Computed values

Q: What does r2SCAN give for Hf7 O16 Ta1 [P1]?
A: The formation energy is -3.63 eV per atom.

Task: estimate the r²SCAN+rVV10 result for Cr1 La2 N3 [Immm].
Answer: formation energy -1.34 eV per atom

Q: What does r2SCAN give for α-manganese arsenide [P63/mmc]?
A: The formation energy is -0.45 eV per atom.
In the lab, MnAs (P63/mmc) shows a formation enthalpy of -13.7 kcal/mol (298 K).

Task: estimate the r2SCAN result for Fe1 Sn4 [Cmme].
Answer: formation energy 0.24 eV per atom

Task: estimate the r2SCAN result for Al3 Li1 Ni4 [P4/mmm].
Answer: formation energy -0.49 eV per atom

Task: estimate the r2SCAN result for Co3 Fe2 Si1 [P-3m1].
Answer: formation energy -0.34 eV per atom

Task: estimate the HSE06 result for NdBiAl2O6 [Imm2].
Answer: formation energy -2.73 eV per atom

Task: estimate the r2SCAN result for As2 Mn1 Ru1 [P21/m].
Answer: formation energy -0.38 eV per atom

Q: What does r2SCAN give for Ir1 O5 V1 [C2/c]?
A: The formation energy is -1.58 eV per atom.

Task: estimate the r2SCAN result for Ca1 Pd2 Si1 [Pnma].
Answer: formation energy -0.85 eV per atom

Task: estimate the r²SCAN+rVV10 result for Hg4CdGa2Te8 [I-4m2].
Answer: formation energy -0.29 eV per atom

Q: What does r2SCAN give for N5 Sc1 U4 [R-3m]?
A: The formation energy is -1.63 eV per atom.

Task: estimate the r2SCAN result for Li1 O8 Sb3 [P21/c].
Answer: formation energy -1.66 eV per atom

Q: What does r²SCAN+rVV10 give for PbHgS [P21/m]?
A: The formation energy is -0.30 eV per atom.

Task: estimate the PBEsol result for Al1 Ga1 Sb2 [R3m].
Answer: formation energy -0.12 eV per atom

Task: estimate the r2SCAN result for Li1 Nb1 O6 Pr2 [P21/c].
Answer: formation energy -3.27 eV per atom

Task: estimate the r2SCAN result for Ba24 Hf5 O36 W1 [P-3].
Answer: formation energy -3.04 eV per atom

Task: estimate the r²SCANh result for Cu1 Ge24 P6 Ru1 Si32 [P1].
Answer: formation energy 0.02 eV per atom

Task: estimate the r²SCAN+rVV10 result for Li3BaAg [P21/m].
Answer: formation energy -0.05 eV per atom

Q: What does r2SCAN give for CaSc2Rh4Ge3 [P-4m2]?
A: The formation energy is -0.68 eV per atom.

Task: estimate the r²SCAN+rVV10 result for Li2TeS3 [P21/c].
Answer: formation energy -0.81 eV per atom

Task: estimate the r2SCAN result for Ac1 O3 Tm1 [Pnma].
Answer: formation energy -3.84 eV per atom

Q: What does r2SCAN give for potassium tetraborate [P-1]?
A: The formation energy is -2.57 eV per atom.
When K2B4O7 (phase not stated) is measured, the formation enthalpy is -796.9 kcal/mol, or -2.658 eV/atom (polycrystal, 298 K, solution calorimetry).

Task: estimate the r2SCAN result for Ni12 P7 Zr2 [P-6].
Answer: formation energy -0.78 eV per atom